{"compound": "barium palladium gallium antimonide (Ba2Pd6GaSb)", "space_group": "#166", "method": "DFT (r2SCAN)", "electrons per atom (filled shells, Ba 5p)": 6.0, "band centre from the Fermi level (filled shells, Ba 5p) [eV]": -13.56, "electrons per atom (filled shells, Pd 4d)": 9.5, "band centre from the Fermi level (filled shells, Pd 4d) [eV]": -2.42, "electrons per atom (filled shells, Ga 4s)": 1.2, "band centre from the Fermi level (filled shells, Ga 4s) [eV]": -6.72}